Simulation summary

HfN4ScTi2 (space group P4/mmm)
functional: r2SCAN
width of the transparency window above the lowest plasmon: 0.00 eV
hyperbolic bandwidth: 0.00 eV
CIELAB chroma C*ab: 63
lightness index L*: 78
a* (+ red, − green): 10
colour coordinate b*: 62

AgS (space group P63/mmc)
functional: r2SCAN
width of the transparency window above the lowest plasmon: 0.00 eV
hyperbolic bandwidth: 0.83 eV
CIELAB chroma C*ab: 17
lightness index L*: 42
a* (+ red, − green): 15
colour coordinate b*: -9

LiZr2N2Br2 (space group R-3m)
functional: r2SCAN
width of the transparency window above the lowest plasmon: 0.06 eV
hyperbolic bandwidth: 0.39 eV
CIELAB chroma C*ab: 2
lightness index L*: 39
a* (+ red, − green): 0.00
colour coordinate b*: -2

CS2Ta2 (space group P63/mmc)
functional: r2SCAN
width of the transparency window above the lowest plasmon: 0.24 eV
hyperbolic bandwidth: 0.22 eV
CIELAB chroma C*ab: 3
lightness index L*: 72
a* (+ red, − green): -1
colour coordinate b*: 3

Au2Cs3Pt (space group P63/mmc)
functional: r2SCAN+rVV10
width of the transparency window above the lowest plasmon: 0.00 eV
hyperbolic bandwidth: 0.92 eV
CIELAB chroma C*ab: 5
lightness index L*: 60
a* (+ red, − green): 5
colour coordinate b*: 2

AsNNiTh (space group P4/nmm)
functional: r2SCAN+rVV10
width of the transparency window above the lowest plasmon: 0.00 eV
hyperbolic bandwidth: 0.62 eV
CIELAB chroma C*ab: 5
lightness index L*: 65
a* (+ red, − green): 5
colour coordinate b*: -1

Sr2Ca2Hg (space group I4/mmm)
functional: r2SCAN
width of the transparency window above the lowest plasmon: 0.00 eV
hyperbolic bandwidth: 0.00 eV
CIELAB chroma C*ab: 13
lightness index L*: 86
a* (+ red, − green): 2
colour coordinate b*: 13

YSe2S (space group Cmcm)
functional: r2SCAN
width of the transparency window above the lowest plasmon: 0.00 eV
hyperbolic bandwidth: 2.56 eV
CIELAB chroma C*ab: 17
lightness index L*: 86
a* (+ red, − green): -5
colour coordinate b*: 16

CaTaN2 (space group P63/mmc)
functional: r2SCAN
width of the transparency window above the lowest plasmon: 0.17 eV
hyperbolic bandwidth: 0.22 eV
lightness index L*: 57
a* (+ red, − green): -4
colour coordinate b*: -11
smallest principal plasma frequency ħω_p: 2.03 eV

O6PbTh2Y2 (space group I4/mmm)
functional: r2SCAN
width of the transparency window above the lowest plasmon: 0.70 eV
hyperbolic bandwidth: 1.56 eV
CIELAB chroma C*ab: 15
lightness index L*: 40
a* (+ red, − green): 6
colour coordinate b*: -14

Ba3Bi4O12Rb (space group R32)
functional: r2SCAN
width of the transparency window above the lowest plasmon: 0.55 eV
hyperbolic bandwidth: 0.00 eV
CIELAB chroma C*ab: 19
lightness index L*: 32
a* (+ red, − green): -10
colour coordinate b*: -17

ThCr2Si2-type KNi2Se2 (space group I4/mmm)
functional: r2SCAN
width of the transparency window above the lowest plasmon: 0.71 eV
hyperbolic bandwidth: 0.25 eV
CIELAB chroma C*ab: 14
lightness index L*: 64
a* (+ red, − green): -13
colour coordinate b*: -4

BaK2P3Pt3 (space group P-6m2)
functional: r2SCAN
width of the transparency window above the lowest plasmon: 0.00 eV
hyperbolic bandwidth: 0.84 eV
CIELAB chroma C*ab: 19
lightness index L*: 81
a* (+ red, − green): -8
colour coordinate b*: 17

B2 PtSc (space group Pm-3m)
functional: r2SCAN
width of the transparency window above the lowest plasmon: 0.00 eV
hyperbolic bandwidth: 0.00 eV
CIELAB chroma C*ab: 50
lightness index L*: 79
a* (+ red, − green): -7
colour coordinate b*: 49

C2SY2 (space group C2/m)
functional: r2SCAN+rVV10
width of the transparency window above the lowest plasmon: 0.00 eV
hyperbolic bandwidth: 1.44 eV
CIELAB chroma C*ab: 5
lightness index L*: 73
a* (+ red, − green): -3
colour coordinate b*: 4

CClY (space group C2/m)
functional: r2SCAN+rVV10
width of the transparency window above the lowest plasmon: 0.00 eV
hyperbolic bandwidth: 2.17 eV
CIELAB chroma C*ab: 18
lightness index L*: 65
a* (+ red, − green): -2
colour coordinate b*: 17

Sc2PCl2 (space group R-3m)
functional: r2SCAN+rVV10
width of the transparency window above the lowest plasmon: 0.15 eV
hyperbolic bandwidth: 1.17 eV
CIELAB chroma C*ab: 16
lightness index L*: 58
a* (+ red, − green): -12
colour coordinate b*: 10

AgS6Ta3 (space group P-62m)
functional: r2SCAN
width of the transparency window above the lowest plasmon: 0.41 eV
hyperbolic bandwidth: 0.28 eV
CIELAB chroma C*ab: 3
lightness index L*: 57
a* (+ red, − green): 0.00
colour coordinate b*: -3

SrYS2 (space group P63/mmc)
functional: r2SCAN
width of the transparency window above the lowest plasmon: 0.42 eV
hyperbolic bandwidth: 0.06 eV
CIELAB chroma C*ab: 33
lightness index L*: 62
a* (+ red, − green): 11
colour coordinate b*: 31

ReSi2 (space group I4/mmm)
functional: r2SCAN
width of the transparency window above the lowest plasmon: 0.00 eV
hyperbolic bandwidth: 0.00 eV
CIELAB chroma C*ab: 15
lightness index L*: 57
a* (+ red, − green): -1
colour coordinate b*: -15

LiMgPd2Sb2 (space group P-4m2)
functional: r2SCAN
width of the transparency window above the lowest plasmon: 0.00 eV
hyperbolic bandwidth: 0.00 eV
CIELAB chroma C*ab: 74
lightness index L*: 86
a* (+ red, − green): -2
colour coordinate b*: 74

KLi2N2Ni2 (space group Cmmm)
functional: r2SCAN+rVV10
width of the transparency window above the lowest plasmon: 0.69 eV
hyperbolic bandwidth: 3.42 eV
CIELAB chroma C*ab: 2
lightness index L*: 70
a* (+ red, − green): 0.00
colour coordinate b*: -2

CuLiSb (space group P63mc)
functional: r2SCAN
width of the transparency window above the lowest plasmon: 0.00 eV
hyperbolic bandwidth: 0.06 eV
CIELAB chroma C*ab: 45
lightness index L*: 77
a* (+ red, − green): 12
colour coordinate b*: 44

BrCaFTe (space group P4/nmm)
functional: r2SCAN+rVV10
width of the transparency window above the lowest plasmon: 0.00 eV
hyperbolic bandwidth: 0.97 eV
CIELAB chroma C*ab: 10
lightness index L*: 58
a* (+ red, − green): -10
colour coordinate b*: 1